Calculated properties

* bond scission of adsorbed MoO(OH)Br2 that gives MoO2Br2* and H* on molybdenum (321): harmonic transition-state theory on rev-vdW-DF2 (remark: this method missed its lab check on barriers) log₁₀ of the forward rate constant k_f (s⁻¹) at 200 °C 8.7, log₁₀ of the forward rate constant k_f (s⁻¹) at 300 °C 9.4, log₁₀ of the forward rate constant k_f (s⁻¹) at 400 °C 10.0, lg(k_rev/s⁻¹) at 300 °C, site-normalised, unit coverages -0.3
* Σ27 (552)[1-10] symmetric tilt grain boundary in bcc W: PBEsol + Landauer transport (remark: the same calculation in r2SCAN missed its lab check) RA product 1.57 fΩ m², mean electron reflection probability 58.9 %, areal Landauer conductance 0.3745 ×10¹⁵ S/m²
* gas-phase dissociation SnMe3(NC4H8) → SnMe3 + NC4H8, ligand: pyrrolidino: PBE0-D3(BJ)//ωB97X-D3(BJ) (remark: not checked against measurements) energy required to break the bond at T = 0 K 2.54 eV
* the (133) twin boundary in C54 TiSi2, with a the shortest axis and c the longest: DFT (r2SCAN) (remark: not checked against measurements) work of separation (W_sep) 3.48 J m-2
* clean cobalt (0001) surface, reaction [C5H7O2]* + Ru(tmm)(CO)3 → [C5H7O2]Ru(tmm)(CO)2* + CO (Ru(tmm)(CO)3 = tricarbonyl(trimethylenemethane)ruthenium) at a full inhibitor layer of acetylacetone (enol) (bound by Hacac → C5H7O2* + ½ H2; 2.7 per nm²), cell footprint 1.47 nm², gas pressure set to 10 Pa: transition-state theory on rev-vdW-DF2//r2SCAN+rVV10 (remark: not checked against measurements; an unconfirmed saddle; the separated products may be too high; with estimated vibrations) log10 of the net rate per site in s⁻¹ at 150 °C, ignoring competing reactions -20.9, log10 of the net rate per site in s⁻¹ at 250 °C, ignoring competing reactions -17.2, log10 of the net rate per site in s⁻¹ at 350 °C, ignoring competing reactions -14.6
* gallium arsenide, gallium monovacancy (V(Ga)), overall spin moment 1 μB when the defect charge is -2, 0 μB when it is -3: DD-r2SCAN (remark: such values missed their lab check) vertical emission energy for radiative capture of an electron by the defect in charge state -2 0.36 eV, vertical absorption energy for exciting a valence band electron to the defect at charge -2 0.99 eV
* a-InZnO (In:Zn = 1:5), Zn atom (neighbours O at 1.90, 2.01, 2.02 and 2.11 Å; nearest metal Zn at 2.79 Å), sample 1, generated by quenching, no defect introduced: DFT (r2SCAN) (remark: not checked against measurements; a learned potential made the glass) ΔE_B(Zn 1s, initial state) with respect to the pristine-film Zn average 0.19 eV
* Hf on Ga's site with added H near the interface of amorphous Al2O3 on amorphous InGa3Zn2O8, 2.2 Å into the amorphous InGa3Zn2O8 from interface 1: DFT (r2SCAN) (remark: one site in one model; shallow levels aren't counted) thermodynamically stable charge state for all Fermi levels in the gap of amorphous InGa3Zn2O8 2 e
* amorphous InGaZnO4, O atom (bonded to 3 In and 1 Zn; 3.41 Å from the defect) at interstitial H (charge -1; as a hydroxyl; nearest metals Zn at 2.6 Å, Zn at 2.7 Å, In at 2.7 Å, Ga at 3.1 Å and Ga at 3.3 Å): LAK on r2SCAN geometries (remark: such values missed their lab check; a learned potential made the glass; metals trap two of the electrons, and in HSE06 such forms are almost never as stable as charge +1; includes a lasting rearrangement of the glass) oxygen-17 quadrupolar coupling C_Q 0.76 MHz
* acetylacetone (enol) adsorbed on fluorinated monoclinic HfO2(-111), with 18.3 F per nm², molecularly adsorbed at 0.76 per nm²: r2SCAN+rVV10 (remark: the surface is metastable, as it has a lower form; a bond of the surface opens) adsorbate net charge from Bader analysis 0.23 e, change in vacuum level on adsorption -2.11 eV
* β-Ga2O3 (space group C2/m), vacancy of Ga, charge +1, spin 1, on the Ga site with 4 O at a mean 1.84 Å, about C1 symmetry, nucleus: Ga with 5 O at 1.88 to 2.05 Å, part of the defect, 3.5 Å from the atom with the most spin: PBEsol on HSE06 geometries (remark: a lower, rearranged state exists; the state is in doubt; the isotropic part lacks core polarization) Fermi contact term for ⁶⁹Ga -7.42 MHz, axial hyperfine coupling constant b of ⁶⁹Ga (with A∥ = a + 2b) 0.34 MHz
* electron-impact cracking of SOCl gas to SCl⁺ + O + 2e⁻: ωB97M-V//ωB97X-D3(BJ) (remark: not checked against measurements) thermochemical threshold E_th(0 K) 14.35 eV